First-principles data

DFT-r2SCAN run on Ni3P4Y2 in #115 finished: nearest neighbours (Ni–P) = 2.23 Å, nearest neighbours (Y–Ni) = 2.91 Å
r2SCAN+rVV10 run on La2AsSe in I41/amd finished: nearest neighbours (La–As) = 3.02 Å, nearest neighbours (La–Se) = 3.06 Å
DFT-r2SCAN run on Cr4SbSe8 in #166 finished: nearest neighbours (Cr–Se) = 2.53 Å, nearest neighbours (Sb–Se) = 2.80 Å
DFT-r2SCAN run on Nb3V3Ir2 in R32 finished: nearest neighbours (Nb–V) = 2.48 Å, nearest neighbours (V–Ir) = 2.74 Å